DFT results

SnGaSb (#164) (+1.5% axial strain in the [11̄00] direction) was studied in MACE-MPA-0 (machine-learned potential), where its wavenumber of the lowest-lying optical phonon at the Brillouin zone centre (negative if imaginary) equals 15.00 1/cm.
Within LDA, Sn₂Ru₂LaCa (#99) is found to have a wavenumber of the lowest-lying optical phonon at the Brillouin zone centre (negative if imaginary) of 79.87 1/cm.
Within SOGGA, damiaoite (In₂Pt) is found to have a wavenumber of the lowest-lying optical phonon at the Brillouin zone centre (negative if imaginary) of 142.0 1/cm.
Within PBEsol, MgZrNi2 (Fm-3m) (+1.5% shear strain between [001] and [110]) is found to have a wavenumber of the lowest-lying optical phonon at the Brillouin zone centre (negative if imaginary) of 113.7 1/cm.
LiYAuAl (F-43m) was studied in LDA, where its wavenumber of the lowest-lying optical phonon at the Brillouin zone centre (negative if imaginary) equals 147.6 1/cm.
Cd₃Se₂Te (#44) was studied in LDA, where its wavenumber of the lowest-lying optical phonon at the Brillouin zone centre (negative if imaginary) equals 37.40 1/cm.
Within PET-OMAD-S (machine-learned potential), Al₇P₂As₄Sb (#160) is found to have a wavenumber of the lowest-lying optical phonon at the Brillouin zone centre (negative if imaginary) of 35.67 1/cm, a κl,avg (300 K) of 24.28 W/m-K, a κph(300 K) perpendicular to the c axis of 28.91 W/m-K, a lattice thermal conductivity κL along c at 300 K of 15.02 W/m-K and a directionally averaged lattice thermal conductivity at 300 K without isotope scattering of 24.38 W/m-K.
Within PBEsol, Ag₂TeI₄ (#87) is found to have a wavenumber of the lowest-lying optical phonon at the Brillouin zone centre (negative if imaginary) of 34.13 1/cm, a one-third of the trace of the high-frequency dielectric tensor of 7.322 and a long-wavelength index of refraction (isotropic average) of 2.706.
Ti2PdAg (Fm-3m) was studied in PBEsol, where its wavenumber of the lowest-lying optical phonon at the Brillouin zone centre (negative if imaginary) equals 65.24 1/cm.
Within PBEsol, Ag₂SrTe₂ (#164) is found to have a wavenumber of the lowest-lying optical phonon at the Brillouin zone centre (negative if imaginary) of 31.91 1/cm.
YHBrI (P63mc) was studied in MACE-MPA-0+D3(BJ) (machine-learned potential), where its wavenumber of the lowest-lying optical phonon at the Brillouin zone centre (negative if imaginary) equals 16.01 1/cm.
Zn₄CuNi₂ (#139) was studied in PBEsol, where its wavenumber of the lowest-lying optical phonon at the Brillouin zone centre (negative if imaginary) equals 38.01 1/cm, its ρph(300 K) in the ab plane equals 8.679 μΩ cm, its phonon resistivity ρph parallel to c at T = 300 K equals 16.58 μΩ cm, its e-ph coupling constant equals 0.286 and its electron mean free path λ (300 K) equals 11.24 nm.
Within PBEsol+D3(BJ), GeBiTe₃ (#148) is found to have a wavenumber of the lowest-lying optical phonon at the Brillouin zone centre (negative if imaginary) of 36.22 1/cm.
SrB2PtO6 (R-3) was studied in r²SCAN, where its wavenumber of the lowest-lying optical phonon at the Brillouin zone centre (negative if imaginary) equals 120.7 1/cm, its one-third of the trace of the high-frequency dielectric tensor equals 4.102, its long-wavelength index of refraction (isotropic average) equals 2.025 and its birefringence (ne − no) equals -0.357.
Within PET-OMAD-S (machine-learned potential), ordered InP₀.₅As₀.₂₅Sb₀.₂₅ (#156) (biaxially strained by -3% in the (0001) plane, cell otherwise fixed) is found to have a wavenumber of the lowest-lying optical phonon at the Brillouin zone centre (negative if imaginary) of 26.05 1/cm.
MoV (#227) was studied in HSE06, where its wavenumber of the lowest-lying optical phonon at the Brillouin zone centre (negative if imaginary) equals 241.3 1/cm.